{"compound": "TiFe2Ga", "space_group": "P4/mmm", "method": "r2SCAN-L", "DOS within ~0.4 eV of E_F [states/eV per atom]": 1.002, "largest on-site spin moment [μ_B]": 0.329}
{"compound": "Ca4Co3Ir3Pb2", "space_group": "R-3m", "system": "m/n superlattice, m = 1, n = 1", "method": "PBEsol", "DOS within ~0.4 eV of E_F [states/eV per atom]": 1.021, "spin polarization near the Fermi level [%]": -33.37, "largest on-site spin moment [μ_B]": 1.217}
{"compound": "Ni3Sb", "space_group": "P63/mmc", "method": "r²SCAN", "DOS within ~0.4 eV of E_F [states/eV per atom]": 0.762}
{"compound": "Cu3Ag3Sn2", "space_group": "P21/m", "system": "m/n superlattice, m = 2, n = 2", "method": "BEEF-vdW", "DOS within ~0.4 eV of E_F [states/eV per atom]": 0.277}
{"compound": "BaHgGe", "space_group": "P63/mmc", "method": "LDA", "DOS within ~0.4 eV of E_F [states/eV per atom]": 0.359}
{"compound": "Hf4AgHgN2", "space_group": "P-6m2", "system": "1 + 1 superlattice", "method": "LDA+SOC", "DOS within ~0.4 eV of E_F [states/eV per atom]": 0.470}
{"compound": "Cu3Au-type Pt3Pb", "method": "rMS-RPBEl", "DOS within ~0.4 eV of E_F [states/eV per atom]": 0.361}
{"compound": "LaScW2Fe2", "space_group": "Pmna", "system": "2 + 2 superlattice", "method": "r²SCAN", "remark": "doubtful: it relaxed to a cell whose proportions differ from the given one's by over 8%", "DOS within ~0.4 eV of E_F [states/eV per atom]": 1.036, "spin polarization near the Fermi level [%]": -0.93, "largest on-site spin moment [μ_B]": 2.582}
{"compound": "WIr2Pt2", "space_group": "P4/n", "system": "m/n superlattice, m = 2, n = 2", "method": "PBEsol", "DOS within ~0.4 eV of E_F [states/eV per atom]": 0.858}
{"compound": "A15 Nb3Rh", "method": "r²SCAN", "DOS within ~0.4 eV of E_F [states/eV per atom]": 0.823}
{"compound": "LaRhPdSbAs", "space_group": "P4/nmm", "method": "PBEsol", "DOS within ~0.4 eV of E_F [states/eV per atom]": 0.446}
{"compound": "Hf2Sn", "space_group": "I4/mmm", "method": "HSEsol", "DOS within ~0.4 eV of E_F [states/eV per atom]": 0.393}
{"compound": "Ta4WRu3", "space_group": "P4/mmm", "method": "BLYP+SOC", "DOS within ~0.4 eV of E_F [states/eV per atom]": 0.911}
{"compound": "AgAuIn4", "space_group": "P-6m2", "system": "m/n superlattice, m = 1, n = 1", "method": "r²SCAN", "DOS within ~0.4 eV of E_F [states/eV per atom]": 0.340}
{"compound": "SnPbTe2", "space_group": "P-3m1", "system": "m/n superlattice, m = 3, n = 3", "method": "LDA", "DOS within ~0.4 eV of E_F [states/eV per atom]": 0.177}
{"compound": "PbZnSbF", "space_group": "P4/nmm", "method": "PBEsol", "DOS within ~0.4 eV of E_F [states/eV per atom]": 0.187}